First-principles data

1. hcp aluminium (P6_3/mmc, No. 194): rev-vdW-DF2 near-Fermi-level density of states (DOS, window half-width ≈ 0.2 eV) 0.407 states/eV per atom, average vF 15.04 10⁵ m/s
2. Zr2TaSnSe8 (Pm, No. 6), 2D form, 2L: HSE06+D3(BJ) near-Fermi-level density of states (DOS, window half-width ≈ 0.2 eV) 0.216 states/eV per atom
3. HfPtSi2 (010) surface (Pmn2_1, No. 31), slab thickness = 17.1 Å: LDA (remark: doubtful) near-Fermi-level density of states (DOS, window half-width ≈ 0.2 eV) 0.406 states/eV per atom
4. Au8CuGe2 (010) surface (C2/m, No. 12), slab thickness = 16.0 Å: HISS near-Fermi-level density of states (DOS, window half-width ≈ 0.2 eV) 0.239 states/eV per atom
5. Nb3WMo2 (001) surface (Imma, No. 74), slab thickness = 20.3 Å: r2SCAN+SOC near-Fermi-level density of states (DOS, window half-width ≈ 0.2 eV) 0.717 states/eV per atom
6. SrPd2GaSi (P4/nmm, No. 129): OFR2 near-Fermi-level density of states (DOS, window half-width ≈ 0.2 eV) 0.590 states/eV per atom
7. ScPdIn2 (Cmcm): r2SCAN near-Fermi-level density of states (DOS, window half-width ≈ 0.2 eV) 0.399 states/eV per atom
8. Hf2CN (I41/amd): r2SCAN+D3(BJ)-ATM near-Fermi-level density of states (DOS, window half-width ≈ 0.2 eV) 0.198 states/eV per atom
9. WMo (P4/nmm), (100) surface, 8.9 Å film: r2SCAN+SOC (remark: doubtful) near-Fermi-level density of states (DOS, window half-width ≈ 0.2 eV) 0.781 states/eV per atom
10. MgRuIrSn (F-43m, No. 216): LDA near-Fermi-level density of states (DOS, window half-width ≈ 0.2 eV) 0.384 states/eV per atom, average vF 6.594 10⁵ m/s
11. AuBi, slab cut parallel to the (10-10) plane, ≈12 Å thick, Bi → Pb substitution at the outermost Bi sites: LDA near-Fermi-level density of states (DOS, window half-width ≈ 0.2 eV) 0.359 states/eV per atom
12. Y6CuSe3S2 (010) surface (C2/m, No. 12), slab thickness = 5.9 Å: r2SCAN near-Fermi-level density of states (DOS, window half-width ≈ 0.2 eV) 0.555 states/eV per atom